HSE06 predicts that interstitial O near the orthorhombic HfO2(100)/amorphous SiO2 interface (0.1 Å into the orthorhombic HfO2 from interface 1, bonded to 4 Hf at charge +1, bonded to 3 Hf at charge -2) (remark: one site in one model; shallow levels aren't counted; the defect moves or rebonds away from this site; its depth differs with its charge) has a preferred charge state with EF at the top of the valence band of orthorhombic HfO2 of 1 e and a stable charge state (EF at CBM of orthorhombic HfO2) of -2 e.